First-principles data

1. Hf1 O7 Ti1 Y2 (space group Cm, #8): DFT-PBEsol harmonic mean of the directional hole effective masses 1.546 m_e
2. cadmium diarsenate (space group C2/m, #12), with the lattice vectors of Mg2As2O7: DFT-PBE harmonic mean of the directional hole effective masses 1.477 m_e
3. Al3 Ga1 N6 Sc2 (space group Cm, #8), uniaxial [100] strain of +1%, laterally clamped: DFT-PBEsol harmonic mean of the directional hole effective masses 0.555 m_e, strain energy 0.955 meV/atom, uniaxial stress (+ tensile, − compressive) 3.367 GPa
4. Ge1 O6 Si2 (space group C2, #5), (001) biaxial strain, ε = +0.75%: DFT-PBEsol (remark: doubtful) harmonic mean of the directional hole effective masses 3.259 m_e
5. GeSiC2 (space group P3m1): DFT-PBEsol harmonic mean of the directional hole effective masses 0.560 m_e
6. Bi1 Sc5 Se2 Te7, 2D slab: DFT-r2SCAN harmonic mean of the directional hole effective masses 0.339 m_e
7. Ba2 In1 Sb1 Se5 (space group Cmc2_1, #36), +3% (001) biaxial strain, out-of-plane dimension fixed: DFT (LDA) harmonic mean of the directional hole effective masses 0.608 m_e, half-trace of the in-plane stress tensor (compression negative) 2.652 GPa
8. Ge3 N16 Si6 Sn3 (space group P1, #1), (010) biaxial strain, ε = -1.5%: DFT-PBEsol (remark: doubtful) harmonic mean of the directional hole effective masses 1.556 m_e
9. Cd2 Mg1 O3 (space group Imm2, #44): DFT-PBE (remark: doubtful) harmonic mean of the directional hole effective masses 0.416 m_e
10. molybdenum(IV) telluride, 2D slab, uniaxial strain of +1.6% in the sheet plane, transverse to the shortest primitive vector, no Poisson relaxation: DFT-PBEsol harmonic mean of the directional hole effective masses 0.663 m_e, strain energy 2.355 meV/atom, uniaxial stress (tension positive) 1.388 N/m
11. NaCuO (space group I4/mmm), +1% biaxial strain in the (001) plane: DFT-PBEsol harmonic mean of the directional hole effective masses 3.545 m_e, strain energy 0.975 meV/atom, half-trace of the in-plane stress tensor (compression negative) 1.187 GPa
12. Na1 Sb1 (space group P2_1/c, #14), (100) biaxial strain, ε = -1.6%: r²SCAN+rVV10 harmonic mean of the directional hole effective masses 0.850 m_e
13. Ba1 O6 Sr1 Ti1 Zr1 (space group F-43m, #216), -2.4% (001) biaxial strain, out-of-plane dimension fixed: DFT-PBEsol (remark: doubtful) harmonic mean of the directional hole effective masses 1.170 m_e
14. Ge1 O6 Si1 Sn1 (space group P1, #1), (010) biaxial strain, ε = +0.8%: DFT (LDA) (remark: doubtful) harmonic mean of the directional hole effective masses 3.717 m_e
15. Cd4 Hg1 Te5 (space group Imm2, #44), +0.5% uniaxial deformation along [100]: DFT (LDA) harmonic mean of the directional hole effective masses 0.088 m_e, strain energy 0.105 meV/atom, uniaxial stress (+ tensile, − compressive) 0.200 GPa
16. cubic zirconium(IV) oxide (space group Fm-3m, #225): DFT-PBEsol harmonic mean of the directional hole effective masses 0.701 m_e
17. Hf2 O8 Ti1 Zr1 (space group Pmm2, #25), (001) biaxial strain, ε = -1%: DFT-PBEsol harmonic mean of the directional hole effective masses 2.740 m_e, strain energy 1.321 meV/atom, half-trace of the in-plane stress tensor (compression negative) -1.097 GPa
18. Mo3 S6 Se2 W1 (space group Cm, #8), +4.5% (100) biaxial strain, out-of-plane dimension fixed: PBE+D3(BJ) harmonic mean of the directional hole effective masses 0.655 m_e, strain energy 55.42 meV/atom, half-trace of the in-plane stress tensor (compression negative) 10.28 GPa
19. Al1 In1 Se3 (space group R-3, #148): mBJ harmonic mean of the directional hole effective masses 0.639 m_e
20. Ge4 S2 Se1 Te1 (space group Pm, #6): rev-vdW-DF2 harmonic mean of the directional hole effective masses 0.656 m_e
21. Ga1 Li1 S1 Se1 (space group I2_12_12_1, #24): DFT-PBE harmonic mean of the directional hole effective masses 0.494 m_e
22. Ge3 N8 Si3 (space group P-6, #174), (0001) biaxial strain, ε = +1.5%: optB88-vdW (remark: doubtful) harmonic mean of the directional hole effective masses 2.934 m_e
23. cubic barium dichloride: GLLB-SC harmonic mean of the directional hole effective masses 1.328 m_e
24. Sc3AlN4 (space group P-43m), +0.75% uniaxial strain along [110]: DFT-r2SCAN harmonic mean of the directional hole effective masses 1.960 m_e, strain energy 0.324 meV/atom, uniaxial stress (+ tensile, − compressive) 1.084 GPa